First-principles data

Task: estimate the r2SCAN+rVV10 result for an α-In2Se3-type monolayer of Ga2S3 (at -2% biaxial strain, relaxed from a polar start, fourfold metal below and sixfold above) (remark: not checked against measurements).
Answer: valence band maximum relative to the vacuum above (at 0.27 of the way from Γ to M) -7.010 eV and conduction band minimum relative to the vacuum above (at M) -4.918 eV